Simulation summary

| Compound | Case | Theory | Result |
|---|---|---|---|
| gaseous NI2 | name: nitrogen diiodide | ωB97X-D3(BJ) | N-I distance (center to ligand) 2.008 Å; I-N-I angle 113 degrees |
| gaseous NI⁺ | doublet, cation of: nitrogen monoiodide | ωB97X-D3(BJ) | N-I distance 1.848 Å |